With r2SCAN, we obtain for interstitial C near the interface of SiO2 on 4H-SiC(1-100) (1.1 Å into the amorphous SiO2 from interface 1, bonded to 1 C + 1 O at charge +2, bonded to 1 O at charge -2) (remark: one site in one model; shallow levels aren't counted; includes a wider rearrangement of the stack; its rebonding leaves an atom further out short of a bond) a q(EF = E_VBM), 4H-SiC of 1 e and a q(EF = EC), 4H-SiC of -1 e.
Calculations on a Si dangling bond (backed by three C) with added SH near the interface of Al2O3 on 4H-SiC(0001) (0.9 Å into the 4H-SiC from interface 1, the Si face, (0001), of 4H-SiC against Al2O3) with TASK (remark: one site in one model; shallow levels aren't counted; a lower structure may be missing; the passivant also bonds to other atoms; the passivant doesn't stay bonded at the defect; the defect moves or rebonds away from this site; a nearby site is lower; a lower state of another sort isn't counted; its depth differs with its charge) yield a q(EF = E_VBM), 4H-SiC of 2 e and a q(EF = EC), 4H-SiC of 0.00 e.